At the hybrid DFT (HSE06) level, interstitial O near the interface of amorphous Al2O3 on amorphous InGaZnO4 (0.9 Å into the amorphous Al2O3 from interface 2, bonded to 2 O at charge +2, bonded to 3 Al at charge -2, Fermi level at the VBM of amorphous InGaZnO4, against O2 molecules) (remark: one site in one model; not converged with the cell's size; not checked against measurements) shows a defect formation energy in charge state 0 of 1.02 eV.

At the r2SCAN + Landauer transport level, Sc at the Σ3 (112)[1-10] symmetric tilt grain boundary (coherent twin) in bcc Mo (substituting for Mo, 2.74 solute atoms per nm²) (remark: this method missed its lab check on pure metals' clean boundaries; the solute hardly binds there; the solute's site lies off the boundary plane; may not be converged) shows an increase in resistance-area product over the clean boundary of 0.176 fΩ m², a RA product of 0.836 fΩ m², a R̄ of 50.1 % and a specific Landauer conductance (per unit area) of 0.5986 ×10¹⁵ S/m².

At the rev-vdW-DF2 level, an ordered monolayer of the thiol C12H26S (R-SH → RS* + H*, R = dodecyl, H* on a surface anion) on β-Ga<sub>2</sub>O<sub>3</sub>, clean (010) surface (remark: not checked against measurements; the uncoated surface has a lower, rebuilt form; a small difference, which magnifies errors; at one density or more, includes a rearrangement of the surface) shows a differential reaction energy per molecule from 2.91 to 4.37 molecules/nm² (negative = favorable) of -2.3 eV.

According to DFT (r2SCAN), an Ar interstitial defect (Ar<sub>i</sub>) in YAl<sub>3</sub>N<sub>4</sub> (Cm, monoclinic) (atomically ordered alloy) (remark: this charge state isn't settled) has a shortest Ar–N bond length, q = 0 of 2.50 angstrom.

At the DFT (r2SCAN) level, a substitutional N impurity at the O site neighboring a substitutional Zn impurity at the Sn site (NO–ZnSn) in rutile SnO<sub>2</sub> (charge +3, C1 symmetry, atom: the defect's N, with 2 O as neighbours) shows a ∠(O–N–O) of 114 deg.

According to hybrid DFT (HSE06), a normal Ge–Ge bond carrying an added F atom close to the Ge(001)/GeO<sub>2</sub> interface (1.1 angstroms inside the germanium from interface 1) (remark: one site in one model; shallow levels aren't counted) has a stable charge state at the Ge VBM of 1 e and a most stable charge state for a Fermi level at the Ge conduction-band edge of -1 e.

At the DFT (r2SCAN) level, an O atom (bonded to 2 Ga and 1 Zn; 3.28 Å from the defect) at interstitial H (charge -1; as a hydroxyl; nearest metals Zn at 2.5 Å, Ga at 2.6 Å, Ga at 2.6 Å, Zn at 2.7 Å and Zn at 2.9 Å) in amorphous GaZnO_x (Ga/Zn = 1/1) (remark: such values missed their lab check; a learned potential made the glass; metals trap two of the electrons) shows a ¹⁷O quadrupolar coupling constant C_Q of 6.81 MHz and an EFG asymmetry parameter η of 0.34.

At the RPBE level, a 6-atom Pd cluster on Rh(111) (lowest form found, unreacted with the surface) (remark: the same calculation in r2SCAN+rVV10 missed its lab check; a larger cell may hold a lower, longer shape) shows an average adatom–adatom binding energy per atom of the cluster, isolated-adatom reference (positive = attractive) of 0.31 eV, an E_(N−1) + E<sub>1</sub> − E<sub>N</sub> (adsorbed clusters and isolated adatom) of 0.50 eV, a cohesive energy per atom of the adsorbed cluster, including its bonding to the surface, vs. free atoms (positive = bound) of 2.99 eV, a dissociation energy into adsorbed 4-atom and 2-atom clusters of 0.74 eV and a dissociation energy into adsorbed 3-atom and 3-atom clusters of 0.75 eV.

At the PBE0-D3(BJ) on r2SCAN+rVV10 geometries level, the reaction Si-O + H2S → Si-SH + H-O of one molecule with one Si-O bond in amorphous-phase Si<sub>2</sub>N<sub>2</sub>O (at one Si–O–Si linkage of 122°, 1.63 Å breaking bond selected for a low-energy saddle point, target Si bonded to 3 O and 1 N, leaving O to 2 Si) (remark: a learned potential made the glass) shows a calculated E<sub>g</sub> (Γ point, unreacted cell without the molecule) of 5.91 eV and a calculated zone-center band gap of the supercell with the intact molecule next to the reaction site of 5.69 eV.

According to hybrid DFT (HSE06), Li on Ga's site next to Si on Ga's site in wurtzite GaN (P63mc) (charge 0, spin 1/2, about Cs symmetry, nucleus: Ga with 4 N at 1.93 to 1.96 Å, 1.94 Å from the atom with the most spin, mean of 2 alike) has an e²qQ/h for ⁶⁹Ga of 15.3 MHz, an EFG asymmetry parameter η of 0.30, a local spin population from Voronoi analysis of -0.006 electrons, a s-projected spin magnetization within the atom's PAW sphere of -0.005 electrons, a local p-channel spin population (PAW-sphere projection) of -0.011 electrons and a d-orbital spin population in the atom's PAW sphere of 0.008 electrons.

According to hybrid DFT (HSE06), the O interstitial at the SiO<sub>2</sub>/Si<sub>0.5</sub>Ge<sub>0.5</sub>(001) interface (Si<sub>0.5</sub>Ge<sub>0.5</sub> strained to Si) (0.4 Å into the Si0.5Ge0.5 from interface 1, bonded to 1 Ge + 1 Si at charge 0) (remark: one site in one model) has a net spin magnetic moment in charge state 0 of 0.00 μ_B, a minimum bond length at the O atom (O–Si bond), charge state 0 of 1.598 angstrom and an IAO atomic charge of O for the defect in charge state 0 of -0.89 e.

According to DFT (r2SCAN), a Ga atom (bonded to 4 O; 3.52 Å from the defect) at an O vacancy (charge +2; the missing O was bonded to 2 Ga; nearest metals Ga at 2.2 Å, Ga at 2.7 Å, Ga at 2.9 Å, In at 3.4 Å and In at 3.5 Å) in amorphous InGaO_x (In/Ga = 1/2) (remark: such values missed their lab check; a learned potential made the glass) has a ⁷¹Ga NMR quadrupolar coupling parameter C_Q of -15.5 MHz and an EFG asymmetry parameter η of 0.44.

At the r2SCAN+rVV10 level, a surface Hf atom (bonded to 6 O, and to Cl of the adsorbate; 1.3 Å below the adsorbate-free surface's top heavy atom; one of 4 alike) beside reacted GeCl4 (split into Cl3Ge (on Hf and O) and Cl (on Hf)) on pristine (-111) facet of m-HfO<sub>2</sub> (adsorbate coverage of 0.76 per nm²) (remark: other products may be lower) shows a d<sub>min</sub>(Hf–O) of 2.05 angstrom, a maximum bond distance r<sub>max</sub>(Hf–O) of 2.20 angstrom and a Hf–Cl bond length to the adsorbate of 2.59 angstrom.

According to DFT (PBEsol), interstitial N next to a vacancy of Al in Al5W (P6322) (vacancy on the 2b Al site, in a hole beside the vacant site) (remark: not checked against measurements; probably only metastable against splitting into two defects) has a formation energy relative to the most stable N site in the extreme Al-rich limit, where a native defect has zero formation energy of 2.30 eV, a formation energy relative to the most stable N site in the extreme W-rich limit, where a native defect has zero formation energy of 1.81 eV and a ΔE<sub>f</sub> relative to the most stable N site (midpoint chemical potentials) of 2.06 eV.

According to ωB97X-D3(BJ), the transition state of the gas-phase protolysis PtClI(CO)2 + HI → PtI2(CO)2 + HCl (singlet path) has a H-Cl distance (forming bond) of 1.51 angstrom and a BO_Mayer(H–Cl) of the forming bond of 0.50.

At the PBEsol on HSE06 geometries level, an N dangling bond (backed by two Si) (charge 0; spin moment 1 μB; 3.4 Å into the amorphous Si3N4 from the interface at the N face (000-1) of Al0.25Ga0.75N; nearest its centre are N at 0.0 Å, Si at 1.7 Å and Si at 1.8 Å) in a stack of polar-oriented Al<sub>0.25</sub>Ga<sub>0.75</sub>N with Si<sub>3</sub>N<sub>4</sub> overlayers (remark: atoms' shifts narrowly missed their lab check; one small model of the interface) shows an initial-state ΔBE(Si 2p) due to the defect (avg. of 2 atoms, 3.3 Å from defect center) of -0.03 eV and a defect-induced initial-state N 1s core-level shift for one atom 3.3 Å from the defect center of -0.02 eV.